DFT results

α-cristobalite SiO2(101) with 4.9 NH2 per nm², reaction Mo(CO)6 → MoC6O6(NH2)* (in which the surface's Si-N bond parts, with what it took from the surface in brackets), 1.63 nm² cell
functional: r²SCAN+rVV10
remark: the slab has a lower form; the surface is metastable, as it has a lower form
O-Si distance of the bond formed in the reaction, in the product geometry: 1.64 Å
C-N distance of the bond formed in the reaction, in the product geometry: 1.31 Å